{"formula": "Au4HfIn", "sg": "C2/m", "xc": "r2SCAN", "states at the Fermi level [per eV per atom]": 0.18}
{"formula": "Ba2CoZn4", "sg": "I4/mmm", "xc": "r2SCAN", "states at the Fermi level [per eV per atom]": 0.40}